Within r²SCAN, Ca5Al5Sn (P-6m2, no. 187) is found to have a net transport spin polarization along the majority-spin direction of 0.00 %, a lowest plasma frequency ω_p along any direction of 2.58 eV, a largest principal plasma frequency of 2.59 eV, a resistivity × mean free path (ρλ) of 33.1 10⁻¹⁶ Ω m², a ρλ figure of merit along the optimum axis of 31.4 10⁻¹⁶ Ω m² and a worst-axis ρλ product of 37.0 10⁻¹⁶ Ω m².

Within r²SCAN, Ho3Fe2Ni7 (R-3m, no. 166) is found to have a K_0 of 138 GPa.

Within r2SCANh, chalcopyrite copper indium sulfide (I-42d, no. 122) is found to have a total magnetic moment per atom of 0.0 μB per atom.

TaSe5 (Cmcm, no. 63) was studied in r2SCAN+D4, where its volumetric mass density equals 6.34 g cm⁻³, its formation energy with respect to competing phases equals 71 meV/atom and its density of states at the Fermi level equals 0.24 per eV per atom.